Calculations on La3Ru4Ga4 in I-43m with r2SCAN yield an elastic stiffness C11 of 153 GPa, an elastic stiffness C12 of 88.5 GPa and an elastic stiffness C44 of 44.3 GPa.
Calculations on γ-glycine (C2H5O2N) in P31 with r2SCAN+rVV10 yield an elastic stiffness C11 of 43.6 GPa, an elastic stiffness C12 of 25.1 GPa, an elastic stiffness C13 of 17.4 GPa, an elastic stiffness C33 of 89.1 GPa, an elastic stiffness C44 of 17.5 GPa and an elastic stiffness C14 of 1.0 GPa.
Calculations on CaCuScSe3 in P21/m with r2SCAN yield an elastic stiffness C46 of 1.3 GPa.
With r2SCAN+U, we obtain for La4Mn3TiO12 in P-1 an elastic stiffness C24 of 15.5 GPa, an elastic stiffness C25 of -0.7 GPa, an elastic stiffness C26 of 1.0 GPa, an elastic stiffness C34 of 1.2 GPa, an elastic stiffness C35 of 3.0 GPa and an elastic stiffness C36 of -11.7 GPa.
Calculations on Mg6Pd5Pt in Cmmm with r2SCAN (remark: elastically unstable) yield an elastic stiffness C11 of 188 GPa, an elastic stiffness C12 of 44.5 GPa, an elastic stiffness C13 of 90.0 GPa, an elastic stiffness C22 of 186 GPa, an elastic stiffness C23 of 90.2 GPa and an elastic stiffness C33 of 154 GPa.
Calculations on Sr2Au3Zn2 in Cmcm with r2SCAN yield an elastic stiffness C44 of 13.8 GPa, an elastic stiffness C55 of 40.5 GPa and an elastic stiffness C66 of 11.6 GPa.
Calculations on Cu2ZnB2O6 in P21/c with r2SCAN yield an elastic stiffness C11 of 82.7 GPa, an elastic stiffness C12 of 54.1 GPa, an elastic stiffness C13 of 88.9 GPa, an elastic stiffness C22 of 243 GPa, an elastic stiffness C23 of 119 GPa and an elastic stiffness C33 of 232 GPa.
With r2SCAN+rVV10, we obtain for C14H20MnN2O10 in P-1 an elastic stiffness C24 of 3.2 GPa, an elastic stiffness C25 of -1.6 GPa, an elastic stiffness C26 of 1.2 GPa, an elastic stiffness C34 of 6.7 GPa, an elastic stiffness C35 of -1.5 GPa and an elastic stiffness C36 of 0.9 GPa.
Calculations on MoCr3B4 in Imm2 with r2SCAN yield an elastic stiffness C11 of 515 GPa, an elastic stiffness C12 of 121 GPa, an elastic stiffness C13 of 139 GPa, an elastic stiffness C22 of 515 GPa, an elastic stiffness C23 of 153 GPa and an elastic stiffness C33 of 582 GPa.
With r2SCAN, we obtain for La2FeN3 in C2/c an elastic stiffness C46 of -3.1 GPa.
With r2SCAN, we obtain for ordered PtGe0.5Si0.5 in P21/m an elastic stiffness C44 of 80.5 GPa, an elastic stiffness C55 of 92.3 GPa, an elastic stiffness C66 of 55.2 GPa, an elastic stiffness C15 of 7.9 GPa, an elastic stiffness C25 of 3.3 GPa and an elastic stiffness C35 of -14.4 GPa.
Calculations on Mn2PtAl in I-4m2 with r2SCAN yield an elastic stiffness C11 of 209 GPa, an elastic stiffness C12 of 81.2 GPa, an elastic stiffness C13 of 115 GPa, an elastic stiffness C33 of 174 GPa, an elastic stiffness C44 of 97.8 GPa and an elastic stiffness C66 of 84.9 GPa.
With r2SCAN, we obtain for Ba2Ag3Au in Fmmm an elastic stiffness C11 of 43.3 GPa, an elastic stiffness C12 of 26.3 GPa, an elastic stiffness C13 of 26.3 GPa, an elastic stiffness C22 of 75.4 GPa, an elastic stiffness C23 of 45.1 GPa and an elastic stiffness C33 of 75.8 GPa.
Calculations on perovskite YRuO3 with r2SCAN yield an elastic stiffness C11 of 385 GPa, an elastic stiffness C12 of 168 GPa, an elastic stiffness C13 of 188 GPa, an elastic stiffness C22 of 310 GPa, an elastic stiffness C23 of 118 GPa and an elastic stiffness C33 of 259 GPa.
Calculations on Fe3Rh4 in I4/mmm with r2SCAN yield an elastic stiffness C11 of 291 GPa, an elastic stiffness C12 of 153 GPa, an elastic stiffness C13 of 186 GPa, an elastic stiffness C33 of 281 GPa, an elastic stiffness C44 of 127 GPa and an elastic stiffness C66 of 120 GPa.
With r2SCAN, we obtain for Er(SeO3)Cl in Pnma an elastic stiffness C11 of 40.2 GPa, an elastic stiffness C12 of 13.2 GPa, an elastic stiffness C13 of 40.5 GPa, an elastic stiffness C22 of 178 GPa, an elastic stiffness C23 of 28.4 GPa and an elastic stiffness C33 of 124 GPa.
Calculations on ZnAsF5 in C2/c with r2SCAN yield an elastic stiffness C44 of 17.4 GPa, an elastic stiffness C55 of 35.1 GPa, an elastic stiffness C66 of 7.1 GPa, an elastic stiffness C15 of 29.0 GPa, an elastic stiffness C25 of 2.3 GPa and an elastic stiffness C35 of 5.3 GPa.
With r2SCAN, we obtain for ScMgPd4Sn2 in R-3m an elastic stiffness C11 of 199 GPa, an elastic stiffness C12 of 103 GPa, an elastic stiffness C13 of 87.5 GPa, an elastic stiffness C33 of 216 GPa, an elastic stiffness C44 of 34.5 GPa and an elastic stiffness C14 of -22.5 GPa.
Calculations on La2Fe2Si2B in C2/m with r2SCAN yield an elastic stiffness C46 of 2.5 GPa.
With r2SCAN+U, we obtain for MnFe(PO4)2 in Pmn21 an elastic stiffness C11 of 164 GPa, an elastic stiffness C12 of -8.8 GPa, an elastic stiffness C13 of -2.6 GPa, an elastic stiffness C22 of 149 GPa, an elastic stiffness C23 of 35.7 GPa and an elastic stiffness C33 of 116 GPa.
Calculations on Mg2InNbN4 in Pmn21 with r2SCAN yield an elastic stiffness C11 of 232 GPa, an elastic stiffness C12 of 108 GPa, an elastic stiffness C13 of 101 GPa, an elastic stiffness C22 of 217 GPa, an elastic stiffness C23 of 92.1 GPa and an elastic stiffness C33 of 181 GPa.
With r2SCAN+rVV10, we obtain for Y6Si2SbSe3 in C2/m an elastic stiffness C46 of -9.3 GPa.
Calculations on SrGeO3 in P21/c with r2SCAN yield an elastic stiffness C11 of 85.9 GPa, an elastic stiffness C12 of 37.4 GPa, an elastic stiffness C13 of 54.6 GPa, an elastic stiffness C22 of 106 GPa, an elastic stiffness C23 of 46.0 GPa and an elastic stiffness C33 of 170 GPa.
Calculations on V2O5 in C2/m with r2SCAN+rVV10 yield an elastic stiffness C11 of 221 GPa, an elastic stiffness C12 of 124 GPa, an elastic stiffness C13 of 57.7 GPa, an elastic stiffness C22 of 266 GPa, an elastic stiffness C23 of 42.1 GPa and an elastic stiffness C33 of 48.1 GPa.
With r2SCAN+U, we obtain for SrNi2Sn2O7 in I4/mmm an elastic stiffness C11 of 329 GPa, an elastic stiffness C12 of 105 GPa, an elastic stiffness C13 of 95.1 GPa, an elastic stiffness C33 of 270 GPa, an elastic stiffness C44 of 74.6 GPa and an elastic stiffness C66 of 82.8 GPa.
With r2SCAN, we obtain for ScNi2Ge2Si in I4/mmm an elastic stiffness C11 of 227 GPa, an elastic stiffness C12 of 42.4 GPa, an elastic stiffness C13 of 112 GPa, an elastic stiffness C33 of 224 GPa, an elastic stiffness C44 of 66.9 GPa and an elastic stiffness C66 of 48.7 GPa.
Calculations on MnNb2O6 in C2/m with r2SCAN+U yield an elastic stiffness C46 of -1.8 GPa.
Calculations on CoRe2O8·4H2O in P-1 with r2SCAN+U+rVV10 yield an elastic stiffness C45 of -1.7 GPa, an elastic stiffness C46 of -3.2 GPa and an elastic stiffness C56 of -0.8 GPa.
Calculations on Fe4IrAl5 in Pmmm with r2SCAN yield an elastic stiffness C44 of 123 GPa, an elastic stiffness C55 of 110 GPa and an elastic stiffness C66 of 153 GPa.
With r2SCAN, we obtain for Ag2Ga2Sn in C2/m an elastic stiffness C44 of 19.1 GPa, an elastic stiffness C55 of 19.2 GPa, an elastic stiffness C66 of 13.7 GPa, an elastic stiffness C15 of -9.2 GPa, an elastic stiffness C25 of 0.6 GPa and an elastic stiffness C35 of -9.3 GPa.
With r2SCAN+rVV10, we obtain for C10H8F2O2 in P-1 an elastic stiffness C44 of 11.8 GPa, an elastic stiffness C55 of 8.7 GPa, an elastic stiffness C66 of 7.8 GPa, an elastic stiffness C14 of -0.4 GPa, an elastic stiffness C15 of 2.2 GPa and an elastic stiffness C16 of -1.3 GPa.
Calculations on Nd2SnS5 in Pbam with r2SCAN yield an elastic stiffness C11 of 120 GPa, an elastic stiffness C12 of 35.1 GPa, an elastic stiffness C13 of 55.7 GPa, an elastic stiffness C22 of 109 GPa, an elastic stiffness C23 of 70.3 GPa and an elastic stiffness C33 of 156 GPa.